Simulation summary

| Compound | Symmetry | Functional | Remark | Energy of formation [eV per atom] |
|---|---|---|---|---|
| Sr2In6Si | P-3m1 | OFR2 | doubtful: it includes the strain energy of another functional's geometry | -0.30 |
| inverse perovskite Ti$_{3}$AlN | - | BLYP | - | -0.92 |
| Sb$_{3}$SeS | Cmcm | PET-OMAD-S (machine-learned potential) | doubtful: it includes the strain energy of another functional's geometry | 0.08 |
| Sc$_{4}$SbS$_{3}$ | I4/mmm | DFT-r2SCAN | - | -1.77 |
| SnVS$_{4}$ | R3m | r2SCAN+D3(BJ) | doubtful: it includes the strain energy of another functional's geometry | -0.58 |
| MgCuSb | P6$_{3}$/mmc | WC | doubtful: it includes the strain energy of another functional's geometry | -0.14 |
| Pd$_{2}$Se$_{3}$ | R$\bar{3}$m | PET-OMat-S (machine-learned potential) | doubtful: it includes the strain energy of another functional's geometry | -0.25 |
| In$_{3}$Ga$_{3}$NSb$_{5}$ | Pmm2 | DFT-PBEsol | - | 0.16 |
| ZnIn2SnN4 | Pm | DFT-PBEsol | - | 0.01 |
| Sc$_{4}$ZrN$_{5}$ | I4/m | DFT-r2SCAN | - | -2.19 |
| Y4Sb3Se | Pmm2 | DFT-PBEsol | - | -1.28 |
| Sc$_{4}$Pd$_{3}$Zn | P4/mmm | DFT (LDA) | doubtful: it includes the strain energy of another functional's geometry | -0.79 |
| Ni$_{2}$AuCuIn$_{2}$ | P$\bar{6}$m2 | DFT-HSE06 | - | 0.02 |
| Pt$_{4}$AgPdPb$_{2}$ | I4/mmm | DFT-r2SCAN | doubtful: it includes the strain energy of another functional's geometry | -0.13 |
| CoAg$_{8}$ | I4/mmm | vdW-DF-cx | doubtful: it includes the strain energy of another functional's geometry | 0.18 |
| Ce$_{2}$PdGe | P2$_{1}$/m | MACE-MPA-0 (machine-learned potential) | - | -0.70 |